Calculations on aluminum arsenide (AlAs) with PBE yield a conduction-band effective mass of 0.32 m_0. Measurements on it find an electron mass of 0.35 m_e (zincblende, 300 K).

Calculations on Nb3ZrN4 (P-6m2) with PBEsol yield a lowest Γ-point phonon frequency excluding acoustic modes (imaginary reported as negative) of 120.2 cm⁻¹, a basal-plane ρ_e-ph at 300 K of 17.47 μΩ·cm, a phonon-limited electrical resistivity ρ_c at 300 K of 75.86 μΩ·cm, a dimensionless electron–phonon coupling λ_el-ph of 0.194 and a mean free path of electrons at 300 K of 12.91 nm.